{"formula": "Pt(111)/w-Al0.67Sc0.33N(0001)/Pt(111) capacitor in short circuit", "case": "abrupt-interface single-domain slab with 10 cation planes, minority cations forming ordered zigzag chains, film lattice imposed in plane on fcc Pt, polarization directed toward higher plane numbers", "xc": "r2SCAN+rVV10", "remark": "not checked against measurements", "local cation–anion polar displacement normal to the interface at cation plane 1 [Å]": 0.44, "local cation–anion polar displacement normal to the interface at cation plane 2 [Å]": 0.52, "local cation–anion polar displacement normal to the interface at cation plane 3 [Å]": 0.51, "local cation–anion polar displacement normal to the interface at cation plane 4 [Å]": 0.51, "local cation–anion polar displacement normal to the interface at cation plane 5 [Å]": 0.51, "local cation–anion polar displacement normal to the interface at cation plane 6 [Å]": 0.51}
{"formula": "a shorted capacitor of wurtzite AlN (0001) between Al(110) electrodes", "case": "8 cation planes thick, fcc Al strained to fit the film, abrupt single-domain model, planes counted from the interface that the polarization points away from", "xc": "r2SCAN+rVV10", "remark": "not checked against measurements", "local cation–anion polar displacement normal to the interface at cation plane 1 [Å]": 0.60, "local cation–anion polar displacement normal to the interface at cation plane 2 [Å]": 0.59, "local cation–anion polar displacement normal to the interface at cation plane 3 [Å]": 0.59, "local cation–anion polar displacement normal to the interface at cation plane 4 [Å]": 0.59, "local cation–anion polar displacement normal to the interface at cation plane 5 [Å]": 0.59, "local cation–anion polar displacement normal to the interface at cation plane 6 [Å]": 0.59}
{"formula": "Ag(001)/P4mm-KNbO3(001)/Ag(001) junction in short circuit", "case": "16 cation planes thick, ending in NbO2 below and KO above, fcc Ag strained to fit the film, abrupt single-domain model, polarized toward the top interface, reached by spontaneous reversal from the opposite polarity, planes counted from the interface that the polarization points away from", "xc": "r2SCAN+rVV10", "remark": "not checked against measurements", "local cation–anion polar displacement normal to the interface at cation plane 1 [Å]": 0.25, "local cation–anion polar displacement normal to the interface at cation plane 2 [Å]": 0.17, "local cation–anion polar displacement normal to the interface at cation plane 3 [Å]": 0.22, "local cation–anion polar displacement normal to the interface at cation plane 4 [Å]": 0.15, "local cation–anion polar displacement normal to the interface at cation plane 5 [Å]": 0.20, "local cation–anion polar displacement normal to the interface at cation plane 6 [Å]": 0.15}
{"formula": "a shorted capacitor of tetragonal (P4mm) KNbO3 (001) between TiC(001) electrodes", "case": "16 cation planes thick, ending in NbO2 below and KO above, rock-salt TiC strained to fit the film, abrupt single-domain model, polarized toward the top interface, planes counted from the interface that the polarization points away from", "xc": "r2SCAN+rVV10", "remark": "not checked against measurements; the electrode is strained by up to 8.1%", "local cation–anion polar displacement normal to the interface at cation plane 1 [Å]": 0.14, "local cation–anion polar displacement normal to the interface at cation plane 2 [Å]": 0.07, "local cation–anion polar displacement normal to the interface at cation plane 3 [Å]": 0.12, "local cation–anion polar displacement normal to the interface at cation plane 4 [Å]": 0.07, "local cation–anion polar displacement normal to the interface at cation plane 5 [Å]": 0.12, "local cation–anion polar displacement normal to the interface at cation plane 6 [Å]": 0.07}
{"formula": "Rh(001)/P4mm-PbTiO3(001)/Rh(001) junction in short circuit", "case": "17 cation planes thick, ending in TiO2, fcc Rh strained to fit the film, abrupt single-domain model, planes counted from the interface that the polarization points away from", "xc": "r2SCAN+rVV10", "remark": "not checked against measurements", "local cation–anion polar displacement normal to the interface at cation plane 1 [Å]": 0.25, "local cation–anion polar displacement normal to the interface at cation plane 2 [Å]": 0.34, "local cation–anion polar displacement normal to the interface at cation plane 3 [Å]": 0.28, "local cation–anion polar displacement normal to the interface at cation plane 4 [Å]": 0.35, "local cation–anion polar displacement normal to the interface at cation plane 5 [Å]": 0.27, "local cation–anion polar displacement normal to the interface at cation plane 6 [Å]": 0.35}
{"formula": "a shorted capacitor of wurtzite AlN (0001) between IrAl(110) electrodes", "case": "8 cation planes thick, CsCl-type IrAl strained to fit the film, abrupt single-domain model, planes counted from the interface that the polarization points away from", "xc": "r2SCAN+rVV10", "remark": "not checked against measurements; the electrode is strained by up to 5.8%", "local cation–anion polar displacement normal to the interface at cation plane 1 [Å]": 0.57, "local cation–anion polar displacement normal to the interface at cation plane 2 [Å]": 0.59, "local cation–anion polar displacement normal to the interface at cation plane 3 [Å]": 0.59, "local cation–anion polar displacement normal to the interface at cation plane 4 [Å]": 0.59, "local cation–anion polar displacement normal to the interface at cation plane 5 [Å]": 0.59, "local cation–anion polar displacement normal to the interface at cation plane 6 [Å]": 0.59}
{"formula": "tetragonal (P4mm) PbTiO3(001) sandwiched between SrO-terminated SrRuO3(001) electrodes under short-circuit conditions", "case": "13 cation planes thick, ending in TiO2, cubic perovskite SrRuO3 strained to fit the film, abrupt single-domain model, polarity named as it started, planes counted from the interface that the polarization points away from", "xc": "r2SCAN+rVV10", "remark": "not checked against measurements; the film lost most of its polarization as it relaxed", "local cation–anion polar displacement normal to the interface at cation plane 1 [Å]": 0.08, "local cation–anion polar displacement normal to the interface at cation plane 2 [Å]": 0.07, "local cation–anion polar displacement normal to the interface at cation plane 3 [Å]": 0.07, "local cation–anion polar displacement normal to the interface at cation plane 4 [Å]": 0.07, "local cation–anion polar displacement normal to the interface at cation plane 5 [Å]": 0.07, "local cation–anion polar displacement normal to the interface at cation plane 6 [Å]": 0.07}
{"formula": "Mo(110)/w-Al0.67Sc0.33N(0001)/Mo(110) capacitor in short circuit", "case": "6 cation planes thick, ordered alloy with zigzag chains of the rarer cation, bcc Mo strained to fit the film, abrupt single-domain model, planes counted from the interface that the polarization points away from", "xc": "r2SCAN+rVV10", "remark": "not checked against measurements", "local cation–anion polar displacement normal to the interface at cation plane 1 [Å]": 0.55, "local cation–anion polar displacement normal to the interface at cation plane 2 [Å]": 0.52, "local cation–anion polar displacement normal to the interface at cation plane 3 [Å]": 0.52, "local cation–anion polar displacement normal to the interface at cation plane 4 [Å]": 0.53, "local cation–anion polar displacement normal to the interface at cation plane 5 [Å]": 0.52, "local cation–anion polar displacement normal to the interface at cation plane 6 [Å]": 0.55}
{"formula": "Pt(001)/P4mm-BaTiO3(001)/Pt(001) junction in short circuit", "case": "13 cation planes thick, ending in BaO, fcc Pt strained to fit the film, abrupt single-domain model, planes counted from the interface that the polarization points away from", "xc": "r2SCAN+rVV10", "remark": "not checked against measurements", "local cation–anion polar displacement normal to the interface at cation plane 1 [Å]": 0.36, "local cation–anion polar displacement normal to the interface at cation plane 2 [Å]": 0.13, "local cation–anion polar displacement normal to the interface at cation plane 3 [Å]": 0.17, "local cation–anion polar displacement normal to the interface at cation plane 4 [Å]": 0.16, "local cation–anion polar displacement normal to the interface at cation plane 5 [Å]": 0.16, "local cation–anion polar displacement normal to the interface at cation plane 6 [Å]": 0.16}
{"formula": "zero-bias MIM junction of FE Hf0.5Zr0.5O2(111) (Pca2_1) with Ru(0001) on both sides", "case": "6 cation planes thick, ordered alloy, hcp Ru strained to fit the film, abrupt single-domain model, polarization counted from cubic fluorite, polarized from bottom to top, with one added H atom in the bottom electrode, one per 45 Å², neutral cell, planes counted from the interface that the polarization points away from", "xc": "r2SCAN+rVV10", "remark": "not checked against measurements", "local cation–anion polar displacement normal to the interface at cation plane 1 [Å]": 0.15, "local cation–anion polar displacement normal to the interface at cation plane 2 [Å]": 0.19, "local cation–anion polar displacement normal to the interface at cation plane 3 [Å]": 0.18, "local cation–anion polar displacement normal to the interface at cation plane 4 [Å]": 0.18, "local cation–anion polar displacement normal to the interface at cation plane 5 [Å]": 0.18, "local cation–anion polar displacement normal to the interface at cation plane 6 [Å]": 0.23}
{"formula": "V(001)/P4mm-BaTiO3(001)/V(001) junction in short circuit", "case": "16 cation planes thick, ending in TiO2 below and BaO above, bcc V strained to fit the film, abrupt single-domain model, polarized away from the top interface, planes counted from the interface that the polarization points away from", "xc": "r2SCAN+rVV10", "remark": "not checked against measurements; the electrode is strained by up to 5.9%", "local cation–anion polar displacement normal to the interface at cation plane 1 [Å]": 0.54, "local cation–anion polar displacement normal to the interface at cation plane 2 [Å]": 0.24, "local cation–anion polar displacement normal to the interface at cation plane 3 [Å]": 0.20, "local cation–anion polar displacement normal to the interface at cation plane 4 [Å]": 0.19, "local cation–anion polar displacement normal to the interface at cation plane 5 [Å]": 0.16, "local cation–anion polar displacement normal to the interface at cation plane 6 [Å]": 0.17}
{"formula": "shorted parallel-plate capacitor made of (0001)-oriented WZ GaN and (111)-oriented, nitrogen-terminated TiN electrodes", "case": "8 cation layers, rock-salt TiN strained to match the film, abrupt interfaces, single domain, layers numbered along the polarization direction", "xc": "r2SCAN+rVV10", "remark": "not checked against measurements; the electrode is strained by up to 6.6%; an electrode reconstructed", "local cation–anion polar displacement normal to the interface at cation plane 1 [Å]": 0.65, "local cation–anion polar displacement normal to the interface at cation plane 2 [Å]": 0.64, "local cation–anion polar displacement normal to the interface at cation plane 3 [Å]": 0.64, "local cation–anion polar displacement normal to the interface at cation plane 4 [Å]": 0.63, "local cation–anion polar displacement normal to the interface at cation plane 5 [Å]": 0.63, "local cation–anion polar displacement normal to the interface at cation plane 6 [Å]": 0.63}
{"formula": "tetragonal (P4mm) PbTiO3(001) sandwiched between VO2-terminated SrVO3(001) electrodes under short-circuit conditions", "case": "17 cation planes thick, ending in PbO, cubic perovskite SrVO3 strained to fit the film, abrupt single-domain model, planes counted from the interface that the polarization points away from", "xc": "r2SCAN+rVV10", "remark": "not checked against measurements", "local cation–anion polar displacement normal to the interface at cation plane 1 [Å]": 0.34, "local cation–anion polar displacement normal to the interface at cation plane 2 [Å]": 0.28, "local cation–anion polar displacement normal to the interface at cation plane 3 [Å]": 0.34, "local cation–anion polar displacement normal to the interface at cation plane 4 [Å]": 0.27, "local cation–anion polar displacement normal to the interface at cation plane 5 [Å]": 0.35, "local cation–anion polar displacement normal to the interface at cation plane 6 [Å]": 0.27}
{"formula": "tetragonal (P4mm) BaTiO3(001) sandwiched between RuO2-terminated SrRuO3(001) electrodes under short-circuit conditions", "case": "17 cation planes thick, ending in BaO, cubic perovskite SrRuO3 strained to fit the film, abrupt single-domain model, with La in place of all the outermost cations at its top interface, polarized away from the top interface, reached by spontaneous reversal from the opposite polarity, planes counted from the interface that the polarization points away from", "xc": "r2SCAN+rVV10", "remark": "not checked against measurements", "local cation–anion polar displacement normal to the interface at cation plane 1 [Å]": -0.09, "local cation–anion polar displacement normal to the interface at cation plane 2 [Å]": 0.14, "local cation–anion polar displacement normal to the interface at cation plane 3 [Å]": 0.13, "local cation–anion polar displacement normal to the interface at cation plane 4 [Å]": 0.12, "local cation–anion polar displacement normal to the interface at cation plane 5 [Å]": 0.12, "local cation–anion polar displacement normal to the interface at cation plane 6 [Å]": 0.13}
{"formula": "shorted Hf0.5Zr0.5O2-based FeCAP (Pca21 phase, (111) orientation) with Pd(111) electrodes", "case": "cation-ordered monodomain film of 6 cation layers, fcc Pd electrodes strained to the film lattice, sharp interfaces, P relative to cubic fluorite, layer index increasing along P", "xc": "r2SCAN+rVV10", "remark": "not checked against measurements", "local cation–anion polar displacement normal to the interface at cation plane 1 [Å]": 0.13, "local cation–anion polar displacement normal to the interface at cation plane 2 [Å]": 0.16, "local cation–anion polar displacement normal to the interface at cation plane 3 [Å]": 0.16, "local cation–anion polar displacement normal to the interface at cation plane 4 [Å]": 0.16, "local cation–anion polar displacement normal to the interface at cation plane 5 [Å]": 0.16, "local cation–anion polar displacement normal to the interface at cation plane 6 [Å]": 0.21}
{"formula": "shorted Hf0.5Zr0.5O2-based FeCAP (Pca21 phase, (111) orientation) with Rh(111) electrodes", "case": "cation-ordered monodomain film of 8 cation layers, fcc Rh electrodes strained to the film lattice, sharp interfaces, P relative to cubic fluorite, layer index increasing along P", "xc": "r2SCAN+rVV10", "remark": "not checked against measurements", "local cation–anion polar displacement normal to the interface at cation plane 1 [Å]": 0.14, "local cation–anion polar displacement normal to the interface at cation plane 2 [Å]": 0.18, "local cation–anion polar displacement normal to the interface at cation plane 3 [Å]": 0.17, "local cation–anion polar displacement normal to the interface at cation plane 4 [Å]": 0.17, "local cation–anion polar displacement normal to the interface at cation plane 5 [Å]": 0.17, "local cation–anion polar displacement normal to the interface at cation plane 6 [Å]": 0.17}
{"formula": "(001)-oriented ferroelectric KNbO3 film (P4mm) sandwiched between short-circuited ruthenium-terminated RuAl(001) electrodes", "case": "single-domain NbO2-terminated slab, 17 cation layers thick, CsCl-type RuAl constrained to the slab's in-plane lattice, abrupt contacts, polarization directed away from the contact where layer numbering starts", "xc": "r2SCAN+rVV10", "remark": "not checked against measurements; the electrode is strained by up to 5.8%", "local cation–anion polar displacement normal to the interface at cation plane 1 [Å]": 0.02, "local cation–anion polar displacement normal to the interface at cation plane 2 [Å]": 0.10, "local cation–anion polar displacement normal to the interface at cation plane 3 [Å]": 0.11, "local cation–anion polar displacement normal to the interface at cation plane 4 [Å]": 0.07, "local cation–anion polar displacement normal to the interface at cation plane 5 [Å]": 0.11, "local cation–anion polar displacement normal to the interface at cation plane 6 [Å]": 0.06}
{"formula": "Rh(001)/P4mm-BaTiO3(001)/Rh(001) junction in short circuit", "case": "16 cation planes thick, ending in TiO2 below and BaO above, fcc Rh strained to fit the film, abrupt single-domain model, polarized toward the top interface, planes counted from the interface that the polarization points away from", "xc": "r2SCAN+rVV10", "remark": "not checked against measurements", "local cation–anion polar displacement normal to the interface at cation plane 1 [Å]": 0.09, "local cation–anion polar displacement normal to the interface at cation plane 2 [Å]": 0.15, "local cation–anion polar displacement normal to the interface at cation plane 3 [Å]": 0.15, "local cation–anion polar displacement normal to the interface at cation plane 4 [Å]": 0.14, "local cation–anion polar displacement normal to the interface at cation plane 5 [Å]": 0.15, "local cation–anion polar displacement normal to the interface at cation plane 6 [Å]": 0.14}
{"formula": "(001)-oriented ferroelectric PbTiO3 film (P4mm) sandwiched between short-circuited nickel-terminated NiAl(001) electrodes", "case": "single-domain PbO-terminated slab, 17 cation layers thick, CsCl-type NiAl constrained to the slab's in-plane lattice, abrupt contacts, polarization directed away from the contact where layer numbering starts", "xc": "r2SCAN+rVV10", "remark": "not checked against measurements", "local cation–anion polar displacement normal to the interface at cation plane 1 [Å]": 0.47, "local cation–anion polar displacement normal to the interface at cation plane 2 [Å]": 0.26, "local cation–anion polar displacement normal to the interface at cation plane 3 [Å]": 0.43, "local cation–anion polar displacement normal to the interface at cation plane 4 [Å]": 0.31, "local cation–anion polar displacement normal to the interface at cation plane 5 [Å]": 0.41, "local cation–anion polar displacement normal to the interface at cation plane 6 [Å]": 0.31}
{"formula": "tetragonal (P4mm) BaTiO3(001) sandwiched between SrO-terminated SrIrO3(001) electrodes under short-circuit conditions", "case": "17 cation planes thick, ending in TiO2, cubic perovskite SrIrO3 strained to fit the film, abrupt single-domain model, planes counted from the interface that the polarization points away from", "xc": "r2SCAN+rVV10", "remark": "not checked against measurements", "local cation–anion polar displacement normal to the interface at cation plane 1 [Å]": 0.11, "local cation–anion polar displacement normal to the interface at cation plane 2 [Å]": 0.09, "local cation–anion polar displacement normal to the interface at cation plane 3 [Å]": 0.10, "local cation–anion polar displacement normal to the interface at cation plane 4 [Å]": 0.09, "local cation–anion polar displacement normal to the interface at cation plane 5 [Å]": 0.10, "local cation–anion polar displacement normal to the interface at cation plane 6 [Å]": 0.08}
{"formula": "WN(0001)/w-Al0.67Sc0.33N(0001)/WN(0001) junction in short circuit with W termination of both electrodes", "case": "8 cation planes thick, ordered alloy with zigzag chains of the rarer cation, NiAs-type WN strained to fit the film, abrupt single-domain model, planes counted from the interface that the polarization points away from", "xc": "r2SCAN+rVV10", "remark": "not checked against measurements", "local cation–anion polar displacement normal to the interface at cation plane 1 [Å]": 0.59, "local cation–anion polar displacement normal to the interface at cation plane 2 [Å]": 0.52, "local cation–anion polar displacement normal to the interface at cation plane 3 [Å]": 0.53, "local cation–anion polar displacement normal to the interface at cation plane 4 [Å]": 0.54, "local cation–anion polar displacement normal to the interface at cation plane 5 [Å]": 0.53, "local cation–anion polar displacement normal to the interface at cation plane 6 [Å]": 0.53}
{"formula": "Pt(001)/P4mm-PbTiO3(001)/Pt(001) junction in short circuit", "case": "17 cation planes thick, ending in TiO2, fcc Pt strained to fit the film, abrupt single-domain model, with Nb in place of all the outermost cations at its top interface, polarized away from the top interface, planes counted from the interface that the polarization points away from", "xc": "r2SCAN+rVV10", "remark": "not checked against measurements", "local cation–anion polar displacement normal to the interface at cation plane 1 [Å]": 0.08, "local cation–anion polar displacement normal to the interface at cation plane 2 [Å]": 0.53, "local cation–anion polar displacement normal to the interface at cation plane 3 [Å]": 0.35, "local cation–anion polar displacement normal to the interface at cation plane 4 [Å]": 0.49, "local cation–anion polar displacement normal to the interface at cation plane 5 [Å]": 0.35, "local cation–anion polar displacement normal to the interface at cation plane 6 [Å]": 0.49}
{"formula": "short-circuited NiAl(110)/wurtzite AlN(0001)/NiAl(110) capacitor", "case": "8 cation layers in the film, NiAl (CsCl prototype) strained to the film's in-plane lattice, sharp-interface monodomain model, layers indexed from tail to head of P", "xc": "r2SCAN+rVV10", "remark": "not checked against measurements; the electrode is strained by up to 6.0%", "local cation–anion polar displacement normal to the interface at cation plane 1 [Å]": 0.58, "local cation–anion polar displacement normal to the interface at cation plane 2 [Å]": 0.59, "local cation–anion polar displacement normal to the interface at cation plane 3 [Å]": 0.59, "local cation–anion polar displacement normal to the interface at cation plane 4 [Å]": 0.59, "local cation–anion polar displacement normal to the interface at cation plane 5 [Å]": 0.59, "local cation–anion polar displacement normal to the interface at cation plane 6 [Å]": 0.59}
{"formula": "tetragonal (P4mm) PbTiO3(001) sandwiched between SrO-terminated SrIrO3(001) electrodes under short-circuit conditions", "case": "17 cation planes thick, ending in TiO2, cubic perovskite SrIrO3 strained to fit the film, abrupt single-domain model, planes counted from the interface that the polarization points away from", "xc": "r2SCAN+rVV10", "remark": "not checked against measurements", "local cation–anion polar displacement normal to the interface at cation plane 1 [Å]": 0.22, "local cation–anion polar displacement normal to the interface at cation plane 2 [Å]": 0.23, "local cation–anion polar displacement normal to the interface at cation plane 3 [Å]": 0.20, "local cation–anion polar displacement normal to the interface at cation plane 4 [Å]": 0.23, "local cation–anion polar displacement normal to the interface at cation plane 5 [Å]": 0.20, "local cation–anion polar displacement normal to the interface at cation plane 6 [Å]": 0.24}